compound; symmetry; theory; remark; energy of mixing from Gd2CuO4 and Y2CuO4 in the I4/mmm structure [meV/atom]
GdYCuO4; Cmcm, orthorhombic; MACE-MPA-0 (machine-learned potential); doubtful: the cell and its end members may not have kept one structure; -1.029